With r²SCAN, we obtain for a Ga atom (bonded to 5 O; 3.70 Å from the defect) at an O vacancy (charge 0; the missing O was bonded to 2 In and 2 Ga; nearest metals Ga at 1.5 Å, In at 1.9 Å, In at 2.3 Å, Ga at 2.5 Å and Ga at 3.4 Å) in amorphous InGaO_x (In/Ga = 1/2) (remark: such values missed their lab check; a learned potential made the glass; the sign means little, as η is near 1) a ⁷¹Ga quadrupole coupling constant (C_Q) of 9.3 MHz and an asymmetry parameter η of the electric field gradient tensor of 0.91.
With r²SCAN, we obtain for a Ga atom (neighbours O at 1.80, 1.89 and 1.99 Å; H at 1.59 Å; nearest metal Zn at 3.20 Å; 1.59 Å from the defect) at an O vacancy holding one H (charge -1; as H on metal; the missing O was bonded to 2 In, 1 Ga and 1 Zn; nearest metals Ga at 1.7 Å, Zn at 2.6 Å, In at 2.6 Å, In at 3.0 Å and Zn at 3.4 Å) in amorphous InGaZnO4 of low density (4.75 g/cm³) (remark: such values missed their lab check; a learned potential made the glass; it may ionize in a larger cell; metals trap two of the electrons, and in HSE06 such forms are almost never as stable as charge +1; includes a lasting rearrangement of the glass) a ⁷¹Ga quadrupole coupling constant (C_Q) of 23.1 MHz and an asymmetry parameter η of the electric field gradient tensor of 0.68.
With r²SCAN, we obtain for a Ga atom (bonded to 4 O; 3.45 Å from the defect) at an O vacancy holding one H (charge +1; as H on metal; the missing O was bonded to 3 Ga; nearest metals Ga at 1.8 Å, Ga at 1.8 Å, Ga at 2.6 Å, Ga at 3.1 Å and Ga at 3.4 Å) in amorphous-phase Ga2O3 (remark: such values missed their lab check; a learned potential made the glass) a ⁷¹Ga quadrupole coupling constant (C_Q) of 15.5 MHz and an asymmetry parameter η of the electric field gradient tensor of 0.56.
With r²SCAN, we obtain for a Ga atom (bonded to 5 O; 3.49 Å from the defect) at an O vacancy holding one H (charge +1; as H on metal; the missing O was bonded to 1 Ga and 3 Zn; nearest metals Ga at 1.7 Å, Zn at 2.1 Å, Zn at 2.1 Å, Zn at 2.3 Å and Ga at 3.0 Å) in amorphous mixed oxide of indium, gallium and zinc in the atomic proportions 1:3:2 (remark: such values missed their lab check; a learned potential made the glass) a ⁷¹Ga quadrupole coupling constant (C_Q) of 24.3 MHz and an asymmetry parameter η of the electric field gradient tensor of 0.38.
With HSE06 on r2SCAN geometries, we obtain for a Ga atom (bonded to 5 O; 2.39 Å from the defect) at an O vacancy holding two H (charge 0; as two H on metals; the missing O was bonded to 3 Ga; nearest metals Ga at 1.8 Å, Ga at 2.0 Å, Ga at 2.4 Å, Ga at 2.8 Å and Zn at 3.2 Å) in amorphous mixed oxide of indium, gallium and zinc in the atomic proportions 1:4:1 (remark: such values missed their lab check; a learned potential made the glass) a ⁷¹Ga quadrupole coupling constant (C_Q) of 21.3 MHz.
With r2SCAN with semicore states, we obtain for a Ga atom (bonded to 4 O at 1.81 to 1.90 Å) in amorphous mixed oxide of indium, gallium and zinc in the atomic proportions 1:3:6 (defect-free, melt-quenched sample 1) (remark: such values missed their lab check; a learned potential made the glass) a ⁷¹Ga quadrupole coupling constant (C_Q) of -20.7 MHz.
With LAK on r2SCAN geometries, we obtain for a Ga atom (bonded to 4 O at 1.82 to 1.92 Å) in amorphous InGaO_x (In/Ga = 1/1) (defect-free, melt-quenched sample 4) (remark: such values missed their lab check; a learned potential made the glass) a ⁷¹Ga quadrupole coupling constant (C_Q) of -11.2 MHz.
Calculations on a Ga atom (neighbours O at 1.83, 1.83 and 1.85 Å; H at 1.69 Å; nearest metal Zn at 2.91 Å; 1.69 Å from the defect) at an O vacancy holding two H (charge +2; as one H on metal and a hydroxyl; the missing O was bonded to 1 Ga and 2 Zn; nearest metals Ga at 1.8 Å, Zn at 1.9 Å, Zn at 2.9 Å, Ga at 3.3 Å and Zn at 3.4 Å) in amorphous In-Ga-Zn oxide (In:Ga:Zn = 1:1:4) with LAK on r2SCAN geometries (remark: such values missed their lab check; a learned potential made the glass) yield a ⁷¹Ga quadrupole coupling constant (C_Q) of 11.7 MHz and an asymmetry parameter η of the electric field gradient tensor of 0.41.